DFT results

Task: estimate the DFT (r2SCAN) result for a Tc atom occupying a Zr lattice site in monoclinic ZrO$_{2}$ (net magnetization 3 μB (q = 0), 2 μB (q = -1)) (remark: this method missed its lab check).
Answer: transition level above valence band (0/-1) 3.34 eV and transition level below conduction band (0/-1) 0.81 eV

Task: estimate the hybrid DFT (HSE06) result for a Mg atom occupying a Si lattice site in 3C-SiC (F$\bar{4}$3m) (3C polytype, charge +1, spin 3/2, about Td symmetry, nucleus: Si with 4 C at 1.88 Å, 4.61 Å from the atom with the most spin, mean of 12 alike) (remark: the isotropic part lacks core polarization).
Answer: principal ²⁹Si hyperfine value (smallest in size) 0.42 MHz, principal ²⁹Si hyperfine value (middle in size) 0.49 MHz and principal ²⁹Si hyperfine value (largest in size) -0.79 MHz

Q: What does r²SCAN molecular dynamics give for one impact of a neutral 25 eV Xe atom on clean Mo(110) (perpendicular impact on a slab at 0 K, lateral offsets of 0.87 Å from an uppermost Mo and 0.84 Å from Mo lying 2.1 Å below the top, depth positive below the highest host atom) (remark: one trajectory, not a mean)?
A: The kinetic energy of the slab (at 463.6 fs) is 5.15 eV.

Task: estimate the harmonic transition-state theory on r²SCAN+rVV10//rev-vdW-DF2 result for the Si$_{3}$H$_{8}$* → SiH$_{3}$SiHSiH$_{3}$* + H* reaction on CO-precovered (6.2 CO/nm²) RuSi(110) of CsCl type with Ru/Si termination (0.97 nm² of surface per periodic cell) (remark: the same calculation in rev-vdW-DF2 missed its lab check on clean surfaces' barriers; the barrier may be too high, as the path starts above the reactants' lowest state).
Answer: log10 of the reaction probability per collision from the gas (300 °C, if the layer doesn't block it) -0.6

Task: estimate the r²SCAN-D4//ωB97X-D3(BJ) result for the gas-phase dissociative electron attachment e⁻ + Sb(SiMe3)Cl2 → Sb(SiMe3)Cl + Cl⁻ (remark: not checked against measurements).
Answer: thermochemical threshold energy at 0 K -0.21 eV

Q: What does r²SCAN+rVV10 give for a shorted capacitor of wurtzite Al0.67Sc0.33N (0001) between Mo(110) electrodes (8 cation planes thick, ordered alloy with zigzag chains of the rarer cation, bcc Mo strained to fit the film, abrupt single-domain model, with 1/3 H added for each outermost cation at its top interface, polarized toward the top interface, planes counted from the interface that the polarization points away from) (remark: not checked against measurements)?
A: The out-of-plane polar cation-anion offset in cation plane 1 is 0.54 Å, the out-of-plane polar cation-anion offset in cation plane 2 is 0.51 Å, the out-of-plane polar cation-anion offset in cation plane 3 is 0.52 Å, the out-of-plane polar cation-anion offset in cation plane 4 is 0.52 Å, the out-of-plane polar cation-anion offset in cation plane 5 is 0.52 Å and the out-of-plane polar cation-anion offset in cation plane 6 is 0.52 Å.

Task: estimate the hybrid DFT (HSE06) result for interstitial H (charge 0; as H on metal; nearest metals Zn at 1.8 Å, Zn at 1.8 Å, Zn at 2.1 Å, Zn at 2.4 Å and Ga at 3.0 Å) in amorphous In-Ga-Zn-O (In:Ga:Zn = 1:3:6) (remark: not checked against measurements; a learned potential made the glass; the structure isn't a minimum in HSE06).
Answer: energy relative to the mean of the two neighbouring charge states (positive if this form is never stable, counting only the hydride at -1) 2.41 eV

Q: What does r²SCAN+rVV10//rev-vdW-DF2 give for the reaction Sc(MeCp)* + H* → Sc* + MeCpH* on Sc/Si-terminated ScSi(010) (axes c < a < b) (MeCpH: 1-methylcyclopentadiene) (remark: this method puts whole depositions too far uphill)?
A: The reaction energy (each species adsorbed separately) is 2.02 eV.